Simulation summary

With PBEsol, we obtain for Hf3CoSi3 (C2/m) a formation energy from the elements of -0.92 eV/atom.
With r²SCAN, we obtain for the lanthanum uranium tungsten boride LaUW<sub>2</sub>B<sub>8</sub> (Amm2, No. 38) (remark: doubtful) a formation energy from the elements of -0.49 eV/atom.
With PBEsol, we obtain for the potassium sodium gold phosphide KNa<sub>2</sub>Au<sub>3</sub>P<sub>2</sub> (R-3m, No. 166) a formation energy from the elements of -0.42 eV/atom.
Calculations on ordered Mg<sub>0.5</sub>Cd<sub>0.25</sub>Zn<sub>0.25</sub>Te (Cm, No. 8) with PBEsol yield a formation energy from the elements of -0.59 eV/atom.